| formula | space group | system | method | remark | result |
|---|---|---|---|---|---|
| Na3BSe2S | Cc | - | PBEsol | - | E_f -0.8 eV/atom |
| TiCo | Pm-3m | (110) surface, 6.2 Å film | LDA | - | electronic density of states near the Fermi level (within about 0.2 eV) 0.771 states/eV per atom; maximum site-projected spin moment 0.000 μ_B |
| ZrSeTe | P3m1 | sheet, 1 layer | LDA | - | WF 5.1 eV |
| Hg3ZnSe2Te2 | P1 | neutral Zn vacancy, 32-atom cell, from the pure elements | AM05 | doubtful: it includes the strain energy of another functional's geometry | defect formation energy 2.0 eV |
| RuFeCl6 | R3 | two-dimensional structure, number of layers: 2 | LDA | doubtful | WF 6.4 eV |
| elemental silicon | - | (001) facet, hydrogen-terminated film, 21.8 Å thick | LDA | doubtful: it includes the strain energy of another functional's geometry | surface energy referenced to the bulk and molecular H2 0.340 J m⁻² |
| BiSbSeS2 | - | two-dimensional structure | HSE06@PBE | - | electron affinity (EA) 5.0 eV |
| BiSbSeTe2 | R3m | two-dimensional structure, 1L | PET-OMat-S+D3(BJ) (machine-learned potential) | - | energy of cleavage 0.4 J m⁻² |
| Ba2BiSbO4Cl2 | Amm2 | neutral oxygen-site vacancy (VO), relative to the pure elements, supercell of 30 atoms | PBEsol | doubtful: it includes the strain energy of another functional's geometry | defect formation energy 3.9 eV |
| NbMoS4 | Pmma | neutral Nb vacancy, 24-atom cell | optB88-vdW | - | electronic density of states near the Fermi level (within about 0.4 eV) 0.567 states/eV per atom |
| ordered W0.375Mo0.625 | Pmmm | - | PBE | - | electronic density of states near the Fermi level (within about 0.4 eV) 0.584 states/eV per atom |
| InGa2Al3Te6 | - | neutral gallium-site vacancy (VGa) in a sheet, simulation box of 36 atoms | HSEsol | - | computed largest energy gap near the Fermi level 2.098 eV; computed ε(lowest unoccupied) − ε(highest occupied) 0.218 eV; total spin magnetic moment of the cell 1 μ_B; maximum site-projected spin moment 0.220 μ_B |
| antifluorite dilithium selenide | - | (110) facet, 17.0-Å-thick slab | r2SCAN | - | mean nearest-neighbour distance 2.556 Å; vertical distance between the film's topmost and bottommost nuclei 14.79 Å; shortest interatomic distance 2.498 Å |
| InSbTe3 | P-1 | - | PBE+D3(BJ) | - | unit-cell parameter a 4.257 Å; length of lattice vector b 7.370 Å; lattice constant c 10.09 Å |
| InGa2Al2As5 | Imm2 | neutral indium-on-arsenic antisite defect (InAs) (next to 2 Ga and 2 In), simulation box of 30 atoms | LDA | - | mean outward displacement of first-shell atoms from the defect site 0.093 Å; maximum change in position of a host atom 0.173 Å |
| zinc(II) oxide | - | (10-10)-oriented film, ~11 Å thick, outermost Zn replaced by Cd | LDA | - | computed energy band gap 0.3 eV |
| HfSnS4 | P3m1 | As substituting for S (site 1 of 4), 1 in 16 | PBE | doubtful | total spin magnetic moment of the cell 0.222 μ_B; maximum site-projected spin moment 0.091 μ_B |
| ordered InI0.625Cl0.375 | - | two-dimensional structure | PET-OMat-S (machine-learned potential) | - | E_f -0.7 eV/atom |
| ordered HfTe1.75Se0.25 | - | two-dimensional structure | PBE | - | E_f -0.9 eV/atom |
| HfNbC2 | - | (11-20)-oriented film, film thickness ~8 Å, {110}-oriented with respect to the parent cubic axes, Ta in place of the outermost Nb | PBE | - | mean nearest-neighbour distance 2.178 Å; vertical distance between the top and bottom atoms 6.392 Å; separation between a replacement atom and the closest atom in the rest of the thin film 2.081 Å |
| BiI3-type vanadium tribromide | - | two-dimensional structure, 1L | LDA | - | net magnetic moment μ 0.5 μB per atom |
| W2S3Se | Cm | sheet, 2 layers | PBEsol | doubtful | electron affinity (EA) 4.3 eV |
| AlBN2 | - | (11-20) film, about 9 Å thick ({110} on the underlying cubic axes) | HSE06@PBE | - | electron affinity (EA) 2.2 eV |
| BaPbS2 | R-3m | (11-20) facet, 8.7-Å-thick slab | PBE | - | computed minimum direct energy gap 2.176 eV |